DFT results

Within RPBE, WSiC2 [P-4m2] is found to have a density of states at the Fermi level of 0.706 states/eV per atom and a mean Fermi velocity of 4.010 10⁵ m/s.

Within DFT-PBE, WVS2Te2 [P3m1] (+1.5% biaxial strain in the (0001) plane) is found to have a density of states at the Fermi level of 0.305 states/eV per atom, a spin polarisation near the Fermi level of -59.71 % and a largest spin moment on one atom of 0.910 μB.

Within DFT-PBEsol, Zr$_2$Nb$_3$C$_2$N$_3$ [Cm] (ε_[100] = +1.5%, uniaxial) is found to have a density of states at the Fermi level of 0.349 states/eV per atom, an energy relative to the unstrained cell of 3.035 meV/atom and a uniaxial stress, positive in tension of 5.422 GPa.

CuCoPtNi [Pmmm] (+0.75% isotropic strain within the (100) plane) was studied in DFT (LDA), where its density of states at the Fermi level equals 1.447 states/eV per atom, its mean Fermi velocity equals 2.458 10⁵ m/s, its spin polarisation near the Fermi level equals -62.58 %, its largest spin moment on one atom equals 1.651 μB, its energy relative to the unstrained cell equals 1.014 meV/atom and its mean in-plane stress, positive in tension equals 1.812 GPa.

Within PW91, CoNiGeSi [P21] (-1.5% biaxial strain in the (100) plane) is found to have a density of states at the Fermi level of 0.479 states/eV per atom.

Ti$_3$Co$_3$Ge$_2$Si [P$\bar{6}$] was studied in DFT-PBE, where its density of states at the Fermi level equals 0.817 states/eV per atom.

Y2MnNiPb2 intermetallic [P-4m2, #115] was studied in RPBE, where its density of states at the Fermi level equals 0.510 states/eV per atom, its spin polarisation near the Fermi level equals -32.95 % and its largest spin moment on one atom equals 3.823 μB.

Within DFT-r2SCAN, AgCuAl2 [P2/m] (-2.4% biaxial strain in the (001) plane) is found to have a density of states at the Fermi level of 0.295 states/eV per atom, a mean Fermi velocity of 8.921 10⁵ m/s, an energy relative to the unstrained cell of 7.649 meV/atom and a mean in-plane stress, positive in tension of -3.128 GPa.

Within PW91+SOC, rock-salt HfN [Fm-3m] is found to have a density of states at the Fermi level of 0.310 states/eV per atom and a mean Fermi velocity of 10.45 10⁵ m/s.

Within DFT-PBE, MoReTe$_4$ [P$\bar{6}$m2] (pressurized to 6 GPa) (remark: doubtful: the k-mesh, or the interpolation on it, may be too coarse) is found to have a density of states at the Fermi level of 0.661 states/eV per atom.

Within DFT-PBEsol, TaInB$_4$ [Pmmm] is found to have a density of states at the Fermi level of 0.253 states/eV per atom.

TaC (tantalum carbide) [F$\bar{4}$3m] was studied in DFT-PBE, where its density of states at the Fermi level equals 0.352 states/eV per atom and its mean Fermi velocity equals 7.064 10⁵ m/s.

MoSn2 [I4/mmm] was studied in DFT-PBE, where its density of states at the Fermi level equals 0.183 states/eV per atom, its mean Fermi velocity equals 2.949 10⁵ m/s, its shear modulus (Hill average) equals 81.69 GPa, its Young's modulus (Hill average) equals 197.8 GPa, its elastic constant C11 equals 198.9 GPa and its elastic constant C12 equals 81.42 GPa.

Within DFT (LDA), SrRuO3 [Cmcm] (remark: doubtful: the k-mesh, or the interpolation on it, may be too coarse) is found to have a density of states at the Fermi level of 0.448 states/eV per atom.

TaSnSe$_4$ [P2/m] (ε_[001] = +1.5%, uniaxial) was studied in DFT-r2SCAN, where its density of states at the Fermi level equals 0.472 states/eV per atom.

TlAuNP [R3m] (pressurized to 3 GPa) was studied in DFT-PBE, where its density of states at the Fermi level equals 0.578 states/eV per atom.

Al$_4$C$_2$Si [R3m] was studied in DFT-PBE, where its density of states at the Fermi level equals 0.482 states/eV per atom.

Within DFT-PBEsol, ZrN [F-43m] is found to have a density of states at the Fermi level of 0.353 states/eV per atom, a mean Fermi velocity of 6.625 10⁵ m/s and an energy relative to the rocksalt structure of 413.0 meV/atom.

antiperovskite Sc$_3$InN was studied in DFT-PBE (remark: doubtful), where its density of states at the Fermi level equals 0.495 states/eV per atom.

Within DFT-PBE, Au$_7$Ag [Pmmm] (ε_[001] = +0.75%, uniaxial) is found to have a density of states at the Fermi level of 0.286 states/eV per atom.

Within PBE+SOC, Sn$_2$GeC [P3m1] (remark: doubtful) is found to have a density of states at the Fermi level of 0.177 states/eV per atom and a mean Fermi velocity of 4.114 10⁵ m/s.

PbRu$_2$ZrO$_6$ [P4/mmm] was studied in DFT (LDA) (remark: doubtful), where its density of states at the Fermi level equals 0.737 states/eV per atom.

Fe$_2$Cu$_2$InAl [P$\bar{6}$m2] (pressurized to 10 GPa) was studied in WC, where its density of states at the Fermi level equals 0.971 states/eV per atom, its spin polarisation near the Fermi level equals -63.66 % and its largest spin moment on one atom equals 2.068 μB.

Ti$_2$CN [P4/mmm] was studied in LDA (VWN), where its density of states at the Fermi level equals 0.314 states/eV per atom and its mean Fermi velocity equals 6.021 10⁵ m/s.